Simulation summary

According to WC, AlF3 (Pm-3m) (-2% biaxial strain in the (001) plane) has a m_e* of 0.67 m_e.
At the MACE-MPA-0 (machine-learned potential) level, InGaO3 (R-3) (-1.6% biaxial strain in the (0001) plane) shows a ΔE vs. the undeformed cell of 6.568 meV/atom and a half-trace of the in-plane stress tensor (compression negative) of -5.792 GPa.
According to PBE, KCsClI (R3m) (shear strain of +3.38% between the [1-100] and [0001] directions) (remark: without LO-TO splitting) has a highest optical phonon frequency at Γ of 116 cm⁻¹.
According to r²SCAN+rVV10, ReVS4 (P-6m2) has a calculated E_g of 0.00 eV.
According to revPBE, Cr3Mn3Zn2C2 (P-4m2) has a total magnetic moment per atom of 1.22 μB/atom.
According to PET-OMat-S (machine-learned potential), WTaCSi (R3m) has a ΔE_f of -0.13 eV per atom.
At the PBE level, InGaAlP3 (P3m1) shows a m_e* of 0.13 m_e.
At the PBEsol+D3 level, AlB5N3P3 (Amm2) shows a m_e* of 0.19 m_e.
At the SevenNet-0 (machine-learned potential) level, PdWGe (P-62m) (remark: without LO-TO splitting) shows a highest optical phonon frequency at Γ of 273 cm⁻¹.
According to r2SCAN, rock-salt InSb (Fm-3m) has a D(E) averaged from about 0.4 eV below to about 0.4 eV above E_F of 0.572 states/eV per atom and an energy difference ΔE with respect to the wurtzite phase of 185.3 meV/atom.
At the PBE+D3 level, spinel magnesium indate shows an atomic volume of 13.0 Å³/atom.
At the PBEsol level, Zn3MgO4 (P3m1) ((11-20) in-plane biaxial strain of -0.5%) shows a (11-20) out-of-plane strain of 0.552 %.
According to MACE-MPA-0 (machine-learned potential), Ti3Zr4N7 (C2/m) has an atomic volume of 11.2 Å³/atom.
According to Tersoff (force field), 4H-SiC (P63mc) (-2% uniaxial strain along [11-20]) has a softest optical mode frequency at q = 0 (negative if unstable) of 215.6 cm⁻¹.
According to PBEsol, NiMn (R-3m) (remark: doubtful) has a ΔE_f of 0.07 eV per atom.
According to PBE, Si5P6O25 (R-3) ((0001) in-plane biaxial strain of +3.6%) has a ΔE vs. the undeformed cell of 12.54 meV/atom and a half-trace of the in-plane stress tensor (compression negative) of 4.722 GPa.